crystal; space group; functional; result
Pd3V2S8; P-3m1; r²SCAN+rVV10; "d_NN(V–S) 2.04 Å; d_NN(Pd–S) 2.37 Å"
La5Ti2O12 (lanthanum titanium oxide); C2/m, No. 12; DFT-r2SCAN; "d_NN(Ti–O) 1.93 Å; d_NN(La–O) 2.43 Å"
rock-salt NaCl; Fm-3m; DFT-r2SCAN; d_NN(Na–Cl) 2.80 Å
MoSe2 (molybdenum selenide); P-6m2, No. 187; r²SCAN+rVV10; d_NN(Mo–Se) 2.53 Å
LiBiF4; I41/a; DFT-r2SCAN; "d_NN(Li–F) 1.89 Å; d_NN(Bi–F) 2.34 Å"
α-ThC2; -; DFT-r2SCAN; "shortest C–C bond length 1.32 Å; d_NN(Th–C) 2.44 Å"
ZnHfN2 (zinc hafnium nitride); I4_1/amd, No. 141; DFT-r2SCAN; "d_NN(Hf–N) 2.18 Å; d_NN(Zn–N) 2.18 Å"
V4OF11; P1, No. 1; r²SCAN+U; "d_NN(V–O) 1.65 Å; d_NN(V–F) 1.90 Å"
KSb(PO4)2; R-3; DFT-r2SCAN; "d_NN(P–O) 1.48 Å; d_NN(Sb–O) 1.96 Å; d_NN(K–O) 2.94 Å"
BaYAgTe2Se; Cmcm; r²SCAN+rVV10; "d_NN(Ag–Se) 2.67 Å; d_NN(Ag–Te) 2.77 Å; d_NN(Y–Se) 2.94 Å; d_NN(Ba–Se) 3.30 Å"
Th2AlH4; I4/mcm; DFT-r2SCAN; "shortest H–H bond length 1.95 Å; d_NN(Th–H) 2.31 Å; d_NN(Al–H) 3.07 Å"
Ba3Sc2O5S; P4/mmm, No. 123; DFT-r2SCAN; "d_NN(Sc–O) 1.98 Å; d_NN(Ba–O) 2.69 Å; d_NN(Ba–S) 3.41 Å"
Rb2Co3S4; Ibam; DFT-r2SCAN; "d_NN(Co–S) 2.29 Å; d_NN(Rb–S) 3.43 Å"
LiSCN; Pnma; r²SCAN+rVV10; "d_NN(C–N) 1.18 Å; d_NN(C–S) 1.62 Å; d_NN(Li–N) 2.05 Å"
AuF2; Immm; r²SCAN+rVV10; d_NN(Au–F) 2.12 Å
strontium ye'elimite (Sr4Al6O12(SO4)); I-43m, No. 217; DFT-r2SCAN; "d_NN(S–O) 1.48 Å; d_NN(Al–O) 1.74 Å; d_NN(Sr–O) 2.42 Å"
Ba10(PO4)6S; P-3; DFT-r2SCAN; "d_NN(P–O) 1.55 Å; d_NN(Ba–O) 2.66 Å; d_NN(Ba–S) 3.18 Å"
Al2Si2O5(OH)4; P1, No. 1; r²SCAN+rVV10; "d_NN(H–O) 0.96 Å; d_NN(Si–O) 1.60 Å; d_NN(Al–O) 1.85 Å"
Ta2O5 (tantalum oxide); Cm, No. 8; DFT-r2SCAN; d_NN(Ta–O) 1.85 Å
Rb4Mg3H10; Cmce; DFT-r2SCAN; "d_NN(Mg–H) 1.89 Å; d_NN(Rb–H) 2.86 Å"
AlCrO3; R-3; r²SCAN+U; "d_NN(Al–O) 1.85 Å; d_NN(Cr–O) 1.98 Å"
FrCu2Cl3 (francium copper chloride); Cmcm, No. 63; r²SCAN+rVV10; "d_NN(Cu–Cl) 2.30 Å; d_NN(Fr–Cl) 3.53 Å"
MgTa2O6; P321; DFT-r2SCAN; "d_NN(Ta–O) 1.89 Å; d_NN(Mg–O) 2.04 Å"
Mg2Si; Fm-3m; DFT-r2SCAN; d_NN(Mg–Si) 2.74 Å
NaCl-type HgTe; -; r²SCAN+rVV10; d_NN(Hg–Te) 3.02 Å
Na2PtS2; Cmc21; DFT-r2SCAN; "d_NN(Pt–S) 2.36 Å; d_NN(Na–S) 2.82 Å"
scheelite-type PbMoO4; -; DFT-r2SCAN; "d_NN(Mo–O) 1.78 Å; d_NN(Pb–O) 2.61 Å"
Na2BeB2O5; C2/c, No. 15; DFT-r2SCAN; "d_NN(B–O) 1.35 Å; d_NN(Be–O) 1.63 Å; d_NN(Na–O) 2.31 Å"
MnFe2F6; P42/mnm; r²SCAN+U; "d_NN(Fe–F) 2.01 Å; d_NN(Mn–F) 2.07 Å"
chalcopyrite In0.5Al0.5As; -; r²SCAN+rVV10; "d_NN(Al–As) 2.45 Å; d_NN(In–As) 2.63 Å"
TiVO4 (titanium vanadium oxide); Cm, No. 8; r²SCAN+U; "d_NN(V–O) 1.73 Å; d_NN(Ti–O) 1.90 Å"
hexagonal FeGe; -; DFT-r2SCAN; "shortest Fe–Fe bond length 2.49 Å; d_NN(Fe–Ge) 2.49 Å"